Simulation summary

Crystal & Symmetry & Method & Result \\
\hline
In3AlAs4 & P-43m & G0W0 from r2SCAN (with r2SCAN's spin-orbit coupling added) & computed least direct gap by G0W0 with spin-orbit coupling 1.00 eV; computed excess of the least direct gap over the band gap by G0W0 with spin-orbit coupling 0.00 eV \\
Si2BAs & R3m & r2SCAN & bulk modulus 106 GPa \\
MgYbGe & Pnma & r2SCAN & shear modulus 42 GPa; Young's modulus 101 GPa \\
rock-salt TbS & - & r2SCAN & energy of formation -2.30 eV per atom \\
M'-TaLuO4 & - & TASK & computed excess of the least direct gap over the band gap in TASK 0.31 eV \\
NbZr4C5 & I4/mmm & r2SCAN & net moment 0.00 μB per atom \\
BaCu2Sn2 & C2/m & r2SCAN+rVV10 & width of the hyperbolic range of photon energy 0.00 eV; chroma C* 3; lightness L* 76; redness a* -2; yellowness b* 3; least plasma energy over polarisations 3.60 eV \\
SnGa2Te & I-42d & Boltzmann equation in the hybrid HSE06 & share of the lattice thermal conductivity that is tunnelling between modes at 300 K by the Boltzmann equation in HSE06 1.53 %; ratio of the best direction's lattice thermal conductivity to the worst's at 300 K by the Boltzmann equation in HSE06 1.14; lattice thermal conductivity in HSE06 at 300 K in the worst direction 7.70 W/(m K); mean width of the phonons, as a share of their frequency, at 300 K by the Boltzmann equation in HSE06 1.23 %; mean lattice thermal conductivity at 300 K by the Boltzmann equation in HSE06 8.37 W/(m K) \\